First-principles data

Formula, Space group, Method, Refractive index in the long-wavelength limit, High-frequency dielectric constant, RI at 589 nm, Long-wavelength birefringence, Birefringence (λ = 589 nm), Energy at which direct absorption first reaches 1 per micrometre [eV]
TaAgS3, Pnma, r²SCAN shifted to the HSE06 gap, 2.92, 8.54, 3.03, 0.484, 0.391, 1.37